{"compound": "In-Zn-O in the amorphous phase (In:Zn at. ratio 1:2)", "system": "O atom (neighbours Zn at 1.84 Å (which has 3 O), Zn at 1.89 Å (4 O), In at 2.02 Å (5 O); 3.56 Å from the defect) at an O vacancy (charge 0; the missing O was bonded to 1 In and 3 Zn; nearest metals Zn at 1.7 Å, In at 2.4 Å, Zn at 2.4 Å, Zn at 2.7 Å and Zn at 3.0 Å)", "method": "HSE06 on r²SCAN geometries", "remark": "such values missed their lab check; a learned potential made the glass", "¹⁷O C_Q [MHz]": 4.13, "asymmetry parameter η of the electric field gradient tensor": 0.77}
{"compound": "Rh", "space_group": "Fm-3m, #225", "system": "Si impurity on the (111) surface, Si substituting for a surface-layer Rh atom at the foot of the close-packed B-type step (triangular microfacet) on unreconstructed vicinal (332), terrace width 12.3 Å, one Si per 8.0 Å of step", "method": "DFT-PBEsol", "remark": "converged only to about 0.04 eV", "work-function shift Δφ with respect to the clean surface [eV]": 0.05}
{"compound": "Ir_n (n = 3) on a fluorinated α-Al2O3(0001) slab with 15.3 bridging F per nm²", "system": "energetically best arrangement flat on the substrate", "method": "r²SCAN+rVV10", "shortest Ir-Ir distance in the cluster [Å]": 2.34, "shortest interatomic distance to F in the surface [Å]": 3.45, "sum of the Bader charges of the cluster atoms [e]": 0.07, "Hirshfeld-partitioned net spin moment on the supported cluster [Bohr magnetons]": 3.0, "binding energy of the cluster to the surface, relative to the free cluster in the same frozen geometry (positive if bound) [eV]": 0.39}
{"compound": "tetragonal SrTiO3", "space_group": "I4/mcm, #140", "system": "Os atom occupying a Ti lattice site (Os_Ti), charge +2, spin 1, about C1 symmetry, nucleus: Os with 6 O at 1.87 to 1.96 Å, part of the defect and with the most spin", "method": "r²SCAN on HSE06 geometries", "remark": "some of the distortion may be the host's own", "spin density integrated over the atom's Voronoi cell [electrons]": 1.164}
{"compound": "a-In–Ga–Zn–O with cation ratio In:Ga:Zn = 3:2:1", "system": "Ga atom (neighbours O at 1.79, 1.80, 1.83 and 1.95 Å; nearest metal In at 3.02 Å; 2.36 Å from the defect) at interstitial H (charge +1; as a hydroxyl; nearest metals Ga at 2.4 Å, In at 2.5 Å, In at 2.8 Å, In at 2.9 Å and In at 3.0 Å)", "method": "DFT-r2SCAN", "remark": "such values missed their lab check; a learned potential made the glass", "gallium-71 quadrupolar coupling C_Q [MHz]": 26.9, "asymmetry parameter η of the electric field gradient tensor": 0.52}
{"compound": "perovskite modification of KTaO3", "system": "(110) film at -2% biaxial strain, space group Cmmm, pseudocubic axes a ≤ b", "method": "PBEsol on r²SCAN+rVV10 geometries", "remark": "this method missed its lab check", "electronic contribution to the permittivity along a": 5.45, "optical dielectric constant along the b axis": 5.45, "high-frequency dielectric constant along c": 5.38}
{"compound": "the reaction SiH2I2* → SiH2I* + I* on Si-terminated tetragonal MoSi2(112) precovered with 1.8 C6H6 per nm²", "system": "1.65 nm² cell", "method": "optB88-vdW//rev-vdW-DF2", "remark": "the same calculation in rev-vdW-DF2 missed its lab check on clean surfaces' barriers", "transition-state energy relative to the adsorbed reactant [eV]": 0.37, "energy of the activated complex relative to the reactant in the gas phase [eV]": -0.48}
{"compound": "the gas-phase dissociation MnEt(CO)4 → Mn(CO)4 + C2H5", "method": "B2GP-PLYP-D3(BJ)//ωB97X-D3(BJ)", "remark": "not checked against measurements; a ground state's spin is unsure; spin-contaminated", "bond dissociation energy at 0 K [eV]": 3.23}